First-principles data

r²SCAN+rVV10 predicts that an N atom (bonded to 2 C and Ta, and to Hf of the surface) of intact adsorbed Ta(NMe2)5 on amorphous HfO2 with 6.7 OH per nm² (coverage 0.84 per nm²) (remark: one small patch, and a learned potential made the glass; a bond of the surface opens) has a shortest bond length N-C of 1.47 Å, a longest bond length N-C of 1.48 Å, a bond length N-Ta of 2.34 Å, a bond length N-Hf (to the surface) of 2.41 Å and a height above the adsorbate-free surface's top heavy atom of 0.9 Å.